bare m-HfO2(001) + 8.5 HBr(ads)/nm² in a rearranged geometry, removal of one surface atom as HfBr4(g), A = 1.05 nm² per surface cell by RPBE//r2SCAN+rVV10 (remark: not checked against measurements; a rebuilt layer, which a real surface needn't reach; an upper bound) -> minimum removal energy over the sites sampled, any ligands coming from the surface 0.14 eV
cubic ordered Ga0.25Al0.75P (space group P-43m), Ga-site Ru (Ru(Ga)), chemically ordered alloy by DD-RSH-CAM -> zero-phonon line for electron capture in charge state +1 1.39 eV, lattice relaxation energy for electron capture by the +1 charge state 0.24 eV, mean phonon energy of the q → q − 1 electron-capture transition with q = +1 39 meV, Huang–Rhys factor S (lower bound, electron capture, q = +1) 6.1, classical ΔE_b for nonradiative electron capture at charge +1 1.35 eV, luminescence band maximum for radiative capture of an electron by the defect with charge +1 1.14 eV
gaseous Co(NH2), name: amidocobalt by G0W0@ωB97X-D3(BJ)//ωB97X-D3(BJ) (remark: not checked against measurements; spin-contaminated) -> negative of the energy of occupied level 7 relative to vacuum, counted from the highest, degenerate levels grouped 9.7 eV, negative of the energy of occupied level 8 relative to vacuum, counted from the highest, degenerate levels grouped 10.0 eV, negative of the energy of occupied level 9 relative to vacuum, counted from the highest, degenerate levels grouped 10.8 eV, negative of the energy of occupied level 10 relative to vacuum, counted from the highest, degenerate levels grouped 11.2 eV, negative of the energy of occupied level 11 relative to vacuum, counted from the highest, degenerate levels grouped 12.2 eV, negative of the energy of occupied level 12 relative to vacuum, counted from the highest, degenerate levels grouped 12.7 eV
orthorhombic MoN (space group Pnma) by PBEsol on r2SCAN geometries -> formation energy from the elements -0.60 eV per atom [experiment: MoN (phase not stated): formation enthalpy = -17 kcal/mol]
F-decorated •Ge≡Ge_3 center in the near-interface region of a SiO2/Ge(001) stack, 1.0 Å on the germanium side of interface no. 2 by r2SCAN (remark: one site in one model; the site was built around H, so may be tight; a lower structure may be missing; not checked against measurements) -> E_bind (E_F at Ge VBM, relative to interstitial F at 7.1 Å depth in Ge, positive = bound) 1.53 eV, binding energy with respect to the fluorine interstitial 7.1 Å deep in the germanium (positive when bound) for a Fermi level in the middle of the germanium band gap 1.27 eV, fluorine binding energy relative to its interstitial position 7.1 Å into the germanium (Fermi energy at the conduction-band minimum of Ge, positive if favourable) 1.01 eV
gaseous (CF3)2CHOH, name: hexafluoroisopropanol by binary-encounter-Bethe (BEB) theory on G0W0 levels//ωB97X-D3(BJ) (remark: not checked against measurements) -> 200 eV total electron ionisation (EI) cross-section 12.3 Å², 500 eV total electron ionisation (EI) cross-section 8.19 Å², 1000 eV total electron ionisation (EI) cross-section 5.22 Å²
wurtzite AlN, Ge–Ca complex (Ge(Al)–Ca(Al)), charge +1, spin 1/2, about C1 symmetry, nucleus: Al with 4 N at 1.86 to 1.94 Å, 1.94 Å from the atom with the most spin by HSE06 -> quadrupole coupling constant C_Q(²⁷Al) 9.54 MHz, asymmetry parameter η 0.32, Voronoi spin population of the atom -0.001 electrons, s contribution to the site's PAW-sphere spin magnetisation -0.002 electrons, l = 1 component of the spin population in the atom's PAW sphere -0.005 electrons, integrated d spin density inside the atomic PAW sphere 0.003 electrons
β-Si3N4 (0001) with surface densities of 6.0 nm⁻² for OH and 6.0 nm⁻² for NH, intact adsorbed MgCp2, adsorption density 0.67 nm⁻² by r2SCAN on r2SCAN+rVV10 geometries (remark: the surface is metastable, as it has a lower form) -> change in vacuum level on adsorption (after minus before) -0.01 eV
amorphous In-Ga-Zn oxide (In:Ga:Zn = 2:1:3), Zn atom (bonded to 4 O; 3.97 Å from the defect) at an O vacancy (charge +2; the missing O was bonded to 1 Ga and 3 Zn; nearest metals Zn at 2.2 Å, Ga at 2.2 Å, Zn at 2.2 Å, Zn at 2.6 Å and Ga at 3.2 Å) by LAK on r2SCAN geometries (remark: such values missed their lab check; a learned potential made the glass; includes a lasting rearrangement of the glass) -> nuclear quadrupole coupling constant C_Q of ⁶⁷Zn 23.8 MHz
thermal atomic layer deposition of copper on the Cu(111) surface using [Cu(iPr-amd)]2 followed by O2, doses: 10 Pa for 2 s then 100 Pa for 10 s, with 5 s purges, iPr-amd: N,N'-diisopropylacetamidinate by a mean-field microkinetic model on optB88-vdW//rev-vdW-DF2 (worse than guessing on published processes) (remark: this model missed its lab check; the growth of metal is probably false, as such processes give oxides; the precursor already loosens a ligand as it lands; the model has no sink for the precursor's carbon, so any that stays limits growth; saturation is unsure, as dense layers rebuild the surface; no growth of Cu, with solid CuO favoured; that may be false, as this functional puts deposition too far uphill) -> net Cu atom uptake per ALD cycle at 100 °C 0.00 atoms/nm², net Cu atom uptake per ALD cycle at 200 °C 0.00 atoms/nm²
clean Mo(110) surface after addition of 14.3 H/nm², recoil ejection of MoH from the surface, kick along the outward normal to the entire MoH group with the ligands it shares with neighbours, 10 Mo–Mo, 2 Mo–H and 2 H–Mo surface bonds, Mo 1.08 Å beneath the top atom, cell area 0.84 nm², 0 K by r2SCAN -> mean length of its Mo–Mo bonds with the surface prior to the kick 2.87 Å, mean Mo–H anchoring bond length, pre-kick 2.01 Å, mean H–Mo anchoring bond length, pre-kick 2.01 Å, intragroup Mo-H bond length before the kick 1.91 Å, initial net Bader charge of the group -0.05 e, Bader effective charge of the struck molybdenum atom before momentum transfer 0.36 e
gaseous Ge(NHMe)4, name: tetrakis(methylamino)germane by binary-encounter-Bethe (BEB) theory on G0W0 levels//ωB97X-D3(BJ) (remark: not checked against measurements) -> Maxwell-averaged electron ionisation rate coefficient ⟨σv⟩ at T_e = 2 eV 9.3e-16 m³/s, Maxwell-averaged electron ionisation rate coefficient ⟨σv⟩ at T_e = 3 eV 6.5e-15 m³/s, Maxwell-averaged electron ionisation rate coefficient ⟨σv⟩ at T_e = 5 eV 3.8e-14 m³/s, Maxwell-averaged electron ionisation rate coefficient ⟨σv⟩ at T_e = 10 eV 1.9e-13 m³/s
β-Ga2O3 (space group C2/m), Al interstitial (Al(i)), net charge +3 e by HSE06 (partly with r2SCAN force constants) + T-matrix (remark: not checked against measurements; the defect's scattering is probably a little low; a charged defect's resonance can depend on the cell's size) -> lowest resonant phonon-scattering frequency, sharp or broad, from the scattering phase shifts 2.7 THz
CuAl2 (space group I4/mcm), randomly placed S atoms on Al sites, 11.9 per 100 lattice sites, or 18% of the Al sites by r2SCAN on PBEsol geometries (remark: the lattice partly rebuilt itself on relaxing) -> N(E_F) 0.26 states/(eV atom)
amorphous In-Zn oxide (In:Zn = 1:2), O atom (bonded to 3 In and 1 Zn; 3.86 Å from the defect) at interstitial H (charge -1; as a hydroxyl; nearest metals In at 2.4 Å, Zn at 2.5 Å, Zn at 2.5 Å, In at 2.6 Å and Zn at 3.4 Å) by r2SCAN (remark: such values missed their lab check; a learned potential made the glass; it may ionize in a larger cell; metals trap two of the electrons, and in HSE06 such forms are almost never as stable as charge +1) -> oxygen-17 quadrupolar coupling C_Q -1.33 MHz, electric field gradient asymmetry parameter 0.48
Li substituting for Ti in amorphous Ru50Ti50, site average by PBEsol on r2SCAN geometries (remark: not checked against measurements; a learned potential made the glass; only 1 site gave a value) -> E_f of the substitutional defect relative to bulk Li and bulk Ti 1.39 eV